Simulation summary

compound; symmetry; case; theory; computed least direct gap [eV]; expt.
dithallium tritelluride; Cc; at the r2SCAN+rVV10 geometry; QSGW with the vertex; 1.14; Tl2Te3 (C2/c): band gap 0.7 eV